DFT-PBEsol gives a cobalt interstitial (Co_i) in HfO2 (hafnium dioxide) (Pca2_1, orthorhombic) (lowest-energy state along the hop path) (remark: the supercell may bias an open shell's anisotropy; not checked against measurements) an algebraically smallest eigenvalue of Pij, the elastic dipole tensor, in the +3 charge state with EF at the valence-band edge (positive if the crystal expands) of 11.2 eV, an elastic dipole tensor, middle principal component, q = +3, EF at VBM, positive if the defect expands the lattice of 13.9 eV and a most positive principal value of the elastic dipole tensor for charge state +3, Fermi level pinned at the VBM (positive for an expansive defect) of 33.4 eV.